La<sub>2</sub>Y<sub>2</sub>Sn<sub>2</sub>O in No. 139, neutral oxygen vacancy defect, 35-atom supercell; hybrid DFT (HSE06); density of electronic states g(E) within roughly 0.4 eV on either side of the Fermi level 0.721 states/eV per atom
Mn3FeCo10 in Pm; DFT-PBEsol; density of electronic states g(E) within roughly 0.4 eV on either side of the Fermi level 1.321 states/eV per atom; spin polarisation of the electronic states near the Fermi level -31.27 %; maximum local spin moment 1.653 Bohr magnetons; E<sub>mix</sub> (ref. Mn<sub>2</sub>Co<sub>5</sub> and Fe<sub>2</sub>Co<sub>5</sub>, both R-3m) -7.062 meV/atom
Ta2Mo in P-3m1; DFT-PBEsol; lowest zone-centre optic mode frequency (negative when imaginary) 123.0 cm-1
Zr<sub>4</sub>CoPd in No. 124; PET-OMat-S (machine-learned potential); average volume per atom 19.4 A^3/atom
scandium monotelluride in No. 194, zirconium-for-scandium substitution, 1 of 16 replaced; DFT-PBEsol; ΔE<sub>sub</sub> 0.90 eV
LiH<sub>2</sub>N, sheet; HSE12s; calculated largest spacing between adjacent energy levels near the Fermi level 4.286 eV; calculated gap between the highest occupied and lowest unoccupied levels 4.286 eV
Co<sub>3</sub>Ni<sub>3</sub>In<sub>2</sub> in No. 38, neutral antisite indium on the nickel sublattice (site 1 of 2), 32-atom supercell; DFT (r2SCAN); average nearest-neighbor outward relaxation at the defect site 0.074 Å; largest atomic shift in the host crystal 0.183 Å
Hf<sub>3</sub>Ti<sub>7</sub>Ga<sub>3</sub>Sb<sub>3</sub> in No. 189, arsenic-for-antimony substitution, 1 of 6 replaced; hybrid DFT (HSE06); ΔE<sub>sub</sub> -1.11 eV